At the r2SCAN shifted to the HSE06 gap level, Li2SrMgCl6 (R3) shows a threshold energy for direct absorption of 1 per micrometer of 6.95 eV, a calculated offset of the absorption onset above the band gap of 0.06 eV, a threshold energy for direct absorption of 10 per micrometer of 7.55 eV, an optical absorption coefficient for vertical transitions at a wavelength of 589 nm of 0.00 per μm and a theoretical maximum power conversion efficiency of a 0.5 μm thick solar cell from direct absorption of 0.0 %. At the r2SCAN+U+rVV10 shifted to the HSE06 gap level, (NH4)2Ni(H2P2O7)2·2H2O (P-1) shows a threshold energy for direct absorption of 1 per micrometer of 6.88 eV, a calculated offset of the absorption onset above the band gap of 0.69 eV, a threshold energy for direct absorption of 10 per micrometer of 7.76 eV, an optical absorption coefficient for vertical transitions at a wavelength of 589 nm of 0.00 per μm and a theoretical maximum power conversion efficiency of a 0.5 μm thick solar cell from direct absorption of 0.0 %. According to r2SCAN shifted to the HSE06 gap, Zn2P4O12·8H2O (P-1) has a threshold energy for direct absorption of 1 per micrometer of 7.77 eV, a calculated offset of the absorption onset above the band gap of 0.81 eV, a threshold energy for direct absorption of 10 per micrometer of 8.85 eV, an optical absorption coefficient for vertical transitions at a wavelength of 589 nm of 0.00 per μm and a theoretical maximum power conversion efficiency of a 0.5 μm thick solar cell from direct absorption of 0.0 %. According to r2SCAN shifted to the HSE06 gap, Cs3PO3F2 (Fmm2) has a threshold energy for direct absorption of 1 per micrometer of 7.44 eV, a calculated offset of the absorption onset above the band gap of 1.17 eV, a threshold energy for direct absorption of 10 per micrometer of 8.11 eV, an optical absorption coefficient for vertical transitions at a wavelength of 589 nm of 0.00 per μm and a theoretical maximum power conversion efficiency of a 0.5 μm thick solar cell from direct absorption of 0.0 %. According to r2SCAN+rVV10 shifted to the HSE06 gap, KNaPaCl6 (P-31c) has a threshold energy for direct absorption of 1 per micrometer of 4.90 eV, a calculated offset of the absorption onset above the band gap of 1.42 eV, a threshold energy for direct absorption of 10 per micrometer of 5.06 eV, an optical absorption coefficient for vertical transitions at a wavelength of 589 nm of 0.00 per μm and a theoretical maximum power conversion efficiency of a 0.5 μm thick solar cell from direct absorption of 0.1 %. According to r2SCAN shifted to the HSE06 gap, Mg6CdZnO8 (P4/mmm) has a threshold energy for direct absorption of 1 per micrometer of 4.86 eV, a calculated offset of the absorption onset above the band gap of 1.91 eV, a threshold energy for direct absorption of 10 per micrometer of 5.51 eV, an optical absorption coefficient for vertical transitions at a wavelength of 589 nm of 0.00 per μm and a theoretical maximum power conversion efficiency of a 0.5 μm thick solar cell from direct absorption of 0.0 %. At the r2SCAN+rVV10 shifted to the HSE06 gap level, Cs2LiGaCl6 (P-3m1) shows a threshold energy for direct absorption of 1 per micrometer of 5.21 eV, a calculated offset of the absorption onset above the band gap of 0.30 eV, a threshold energy for direct absorption of 10 per micrometer of 5.63 eV, an optical absorption coefficient for vertical transitions at a wavelength of 589 nm of 0.00 per μm and a theoretical maximum power conversion efficiency of a 0.5 μm thick solar cell from direct absorption of 0.0 %. At the r2SCAN shifted to the HSE06 gap level, KPO3NH3 (P21/c) shows a threshold energy for direct absorption of 1 per micrometer of 7.57 eV, a calculated offset of the absorption onset above the band gap of 1.05 eV, a threshold energy for direct absorption of 10 per micrometer of 8.23 eV, an optical absorption coefficient for vertical transitions at a wavelength of 589 nm of 0.00 per μm and a theoretical maximum power conversion efficiency of a 0.5 μm thick solar cell from direct absorption of 0.0 %. At the r2SCAN+rVV10 shifted to the HSE06 gap level, CsRe3S4Br2 (P21/c) shows a threshold energy for direct absorption of 1 per micrometer of 2.81 eV, a calculated offset of the absorption onset above the band gap of 0.18 eV, a threshold energy for direct absorption of 10 per micrometer of 2.88 eV, an optical absorption coefficient for vertical transitions at a wavelength of 589 nm of 0.00 per μm and a theoretical maximum power conversion efficiency of a 0.5 μm thick solar cell from direct absorption of 6.6 %. According to r2SCAN shifted to the HSE06 gap, PuBO3 (P21/m) has a threshold energy for direct absorption of 1 per micrometer of 3.34 eV, a calculated offset of the absorption onset above the band gap of 0.18 eV, a threshold energy for direct absorption of 10 per micrometer of 3.46 eV, an optical absorption coefficient for vertical transitions at a wavelength of 589 nm of 0.00 per μm and a theoretical maximum power conversion efficiency of a 0.5 μm thick solar cell from direct absorption of 1.9 %. According to r2SCAN+rVV10 shifted to the HSE06 gap, YCl3·6H2O (P2/c) has a threshold energy for direct absorption of 1 per micrometer of 7.19 eV, a calculated offset of the absorption onset above the band gap of 0.14 eV, a threshold energy for direct absorption of 10 per micrometer of 7.61 eV, an optical absorption coefficient for vertical transitions at a wavelength of 589 nm of 0.00 per μm and a theoretical maximum power conversion efficiency of a 0.5 μm thick solar cell from direct absorption of 0.0 %. At the r2SCAN shifted to the HSE06 gap level, Sm6WO12 (R-3) (remark: 4f levels left out) shows a threshold energy for direct absorption of 1 per micrometer of 4.46 eV, a calculated offset of the absorption onset above the band gap of 0.06 eV, a threshold energy for direct absorption of 10 per micrometer of 4.98 eV, an optical absorption coefficient for vertical transitions at a wavelength of 589 nm of 0.00 per μm and a theoretical maximum power conversion efficiency of a 0.5 μm thick solar cell from direct absorption of 0.0 %. According to r2SCAN shifted to the HSE06 gap with spin–orbit coupling, RbTlB2Cl8 (P-3) has a threshold energy for direct absorption of 1 per micrometer of 5.80 eV, a calculated offset of the absorption onset above the band gap of 0.15 eV, a threshold energy for direct absorption of 10 per micrometer of 5.80 eV, an optical absorption coefficient for vertical transitions at a wavelength of 589 nm of 0.00 per μm and a theoretical maximum power conversion efficiency of a 0.5 μm thick solar cell from direct absorption of 0.0 %. According to r2SCAN shifted to the HSE06 gap, BaScF5 (Immm) has a threshold energy for direct absorption of 1 per micrometer of 9.24 eV, a calculated offset of the absorption onset above the band gap of 0.33 eV, a threshold energy for direct absorption of 10 per micrometer of 9.38 eV, an optical absorption coefficient for vertical transitions at a wavelength of 589 nm of 0.00 per μm and a theoretical maximum power conversion efficiency of a 0.5 μm thick solar cell from direct absorption of 0.0 %. According to r2SCAN shifted to the HSE06 gap, Mg3BN3 (P63/m) has a threshold energy for direct absorption of 1 per micrometer of 3.78 eV, a calculated offset of the absorption onset above the band gap of 0.58 eV, a threshold energy for direct absorption of 10 per micrometer of 4.44 eV, an optical absorption coefficient for vertical transitions at a wavelength of 589 nm of 0.00 per μm and a theoretical maximum power conversion efficiency of a 0.5 μm thick solar cell from direct absorption of 0.3 %. At the r2SCAN shifted to the HSE06 gap level, BaSc2(P2O7)2 (P-1) shows a threshold energy for direct absorption of 1 per micrometer of 7.21 eV, a calculated offset of the absorption onset above the band gap of 0.07 eV, a threshold energy for direct absorption of 10 per micrometer of 7.38 eV, an optical absorption coefficient for vertical transitions at a wavelength of 589 nm of 0.00 per μm and a theoretical maximum power conversion efficiency of a 0.5 μm thick solar cell from direct absorption of 0.0 %. At the r2SCAN+U+rVV10 shifted to the HSE06 gap level, Cd2MnBr6 (P-31m) shows a threshold energy for direct absorption of 1 per micrometer of 4.43 eV, a calculated offset of the absorption onset above the band gap of 0.58 eV, a threshold energy for direct absorption of 10 per micrometer of 5.01 eV, an optical absorption coefficient for vertical transitions at a wavelength of 589 nm of 0.00 per μm and a theoretical maximum power conversion efficiency of a 0.5 μm thick solar cell from direct absorption of 0.0 %. At the r2SCAN shifted to the HSE06 gap level, NaBaNdGe3O9 (P212121) (remark: 4f levels left out) shows a threshold energy for direct absorption of 1 per micrometer of 5.59 eV, a calculated offset of the absorption onset above the band gap of 0.18 eV, a threshold energy for direct absorption of 10 per micrometer of 6.36 eV, an optical absorption coefficient for vertical transitions at a wavelength of 589 nm of 0.00 per μm and a theoretical maximum power conversion efficiency of a 0.5 μm thick solar cell from direct absorption of 0.0 %. According to r2SCAN shifted to the HSE06 gap with spin–orbit coupling, Ra2TeF2 (I4/mmm) has a threshold energy for direct absorption of 1 per micrometer of 3.31 eV, a calculated offset of the absorption onset above the band gap of 0.22 eV, a threshold energy for direct absorption of 10 per micrometer of 3.92 eV, an optical absorption coefficient for vertical transitions at a wavelength of 589 nm of 0.00 per μm and a theoretical maximum power conversion efficiency of a 0.5 μm thick solar cell from direct absorption of 2.4 %. According to r2SCAN shifted to the HSE06 gap, Ca3MoO6 (P21/c) has a threshold energy for direct absorption of 1 per micrometer of 4.04 eV, a calculated offset of the absorption onset above the band gap of 0.24 eV, a threshold energy for direct absorption of 10 per micrometer of 4.20 eV, an optical absorption coefficient for vertical transitions at a wavelength of 589 nm of 0.00 per μm and a theoretical maximum power conversion efficiency of a 0.5 μm thick solar cell from direct absorption of 0.0 %. According to r2SCAN+U shifted to the HSE06 gap, VP2O7 (P-1) has a threshold energy for direct absorption of 1 per micrometer of 2.98 eV, a calculated offset of the absorption onset above the band gap of 0.07 eV, a threshold energy for direct absorption of 10 per micrometer of 4.22 eV, an optical absorption coefficient for vertical transitions at a wavelength of 589 nm of 0.00 per μm and a theoretical maximum power conversion efficiency of a 0.5 μm thick solar cell from direct absorption of 3.1 %. According to r2SCAN shifted to the HSE06 gap, CsBrF2 (R-3m) has a threshold energy for direct absorption of 1 per micrometer of 6.91 eV, a calculated offset of the absorption onset above the band gap of 2.00 eV, a threshold energy for direct absorption of 10 per micrometer of 7.12 eV, an optical absorption coefficient for vertical transitions at a wavelength of 589 nm of 0.00 per μm and a theoretical maximum power conversion efficiency of a 0.5 μm thick solar cell from direct absorption of 0.0 %. According to r2SCAN shifted to the HSE06 gap, Ga2Al2Sb2O9 (Pbam) has a threshold energy for direct absorption of 1 per micrometer of 4.60 eV, a calculated offset of the absorption onset above the band gap of 0.64 eV, a threshold energy for direct absorption of 10 per micrometer of 5.00 eV, an optical absorption coefficient for vertical transitions at a wavelength of 589 nm of 0.00 per μm and a theoretical maximum power conversion efficiency of a 0.5 μm thick solar cell from direct absorption of 0.0 %. According to r2SCAN shifted to the HSE06 gap, K2Ca4Si8O21 (P-1) has a threshold energy for direct absorption of 1 per micrometer of 6.86 eV, a calculated offset of the absorption onset above the band gap of 0.47 eV, a threshold energy for direct absorption of 10 per micrometer of 8.33 eV, an optical absorption coefficient for vertical transitions at a wavelength of 589 nm of 0.00 per μm and a theoretical maximum power conversion efficiency of a 0.5 μm thick solar cell from direct absorption of 0.0 %. At the r2SCAN+U shifted to the HSE06 gap level, Ba2MnB6O12 (R-3) shows a threshold energy for direct absorption of 1 per micrometer of 5.91 eV, a calculated offset of the absorption onset above the band gap of 0.79 eV, a threshold energy for direct absorption of 10 per micrometer of 7.63 eV, an optical absorption coefficient for vertical transitions at a wavelength of 589 nm of 0.00 per μm and a theoretical maximum power conversion efficiency of a 0.5 μm thick solar cell from direct absorption of 0.0 %. According to r2SCAN shifted to the HSE06 gap, Na2SeO4 (Cmcm) has a threshold energy for direct absorption of 1 per micrometer of 6.43 eV, a calculated offset of the absorption onset above the band gap of 0.86 eV, a threshold energy for direct absorption of 10 per micrometer of 6.86 eV, an optical absorption coefficient for vertical transitions at a wavelength of 589 nm of 0.00 per μm and a theoretical maximum power conversion efficiency of a 0.5 μm thick solar cell from direct absorption of 0.0 %. At the r2SCAN+rVV10 shifted to the HSE06 gap level, C13H11ClN2O7 (P-1) shows a threshold energy for direct absorption of 1 per micrometer of 3.79 eV, a calculated offset of the absorption onset above the band gap of 0.06 eV, a threshold energy for direct absorption of 10 per micrometer of 4.09 eV, an optical absorption coefficient for vertical transitions at a wavelength of 589 nm of 0.00 per μm and a theoretical maximum power conversion efficiency of a 0.5 μm thick solar cell from direct absorption of 0.3 %. According to r2SCAN shifted to the HSE06 gap, KGdO2 (R-3m) has a threshold energy for direct absorption of 1 per micrometer of 5.50 eV, a calculated offset of the absorption onset above the band gap of 0.13 eV, a threshold energy for direct absorption of 10 per micrometer of 5.73 eV, an optical absorption coefficient for vertical transitions at a wavelength of 589 nm of 0.00 per μm and a theoretical maximum power conversion efficiency of a 0.5 μm thick solar cell from direct absorption of 0.0 %. At the r2SCAN shifted to the HSE06 gap level, CuP2O6 (C2/c) shows a threshold energy for direct absorption of 1 per micrometer of 4.77 eV, a calculated offset of the absorption onset above the band gap of 0.02 eV, a threshold energy for direct absorption of 10 per micrometer of 5.28 eV, an optical absorption coefficient for vertical transitions at a wavelength of 589 nm of 0.00 per μm and a theoretical maximum power conversion efficiency of a 0.5 μm thick solar cell from direct absorption of 0.0 %. At the r2SCAN shifted to the HSE06 gap level, Sc3GaO6 (R-3) shows a threshold energy for direct absorption of 1 per micrometer of 6.40 eV, a calculated offset of the absorption onset above the band gap of 0.13 eV, a threshold energy for direct absorption of 10 per micrometer of 6.64 eV, an optical absorption coefficient for vertical transitions at a wavelength of 589 nm of 0.00 per μm and a theoretical maximum power conversion efficiency of a 0.5 μm thick solar cell from direct absorption of 0.0 %. At the r2SCAN+rVV10 shifted to the HSE06 gap level, NaSCN·2H2O (P-1) shows a threshold energy for direct absorption of 1 per micrometer of 5.81 eV, a calculated offset of the absorption onset above the band gap of 0.17 eV, a threshold energy for direct absorption of 10 per micrometer of 5.94 eV, an optical absorption coefficient for vertical transitions at a wavelength of 589 nm of 0.00 per μm and a theoretical maximum power conversion efficiency of a 0.5 μm thick solar cell from direct absorption of 0.0 %. At the r2SCAN shifted to the HSE06 gap level, ordered NaBr0.2Cl0.8 (R-3m) shows a threshold energy for direct absorption of 1 per micrometer of 5.79 eV, a calculated offset of the absorption onset above the band gap of 0.26 eV, a threshold energy for direct absorption of 10 per micrometer of 6.92 eV, an optical absorption coefficient for vertical transitions at a wavelength of 589 nm of 0.00 per μm and a theoretical maximum power conversion efficiency of a 0.5 μm thick solar cell from direct absorption of 0.0 %.